Calculated properties

- La2Pd2SnAs (P-6m2), lattice parameters set to La2Pd2GeAs values: HSE06 density of states within about 0.2 eV of the Fermi level 0.392 states/eV per atom